{"formula": "PdSi2P3", "sg": "Imm2", "xc": "HSE06", "remark": "doubtful: it includes the strain energy of another functional's geometry", "enthalpy of formation [eV atom⁻¹]": -0.33}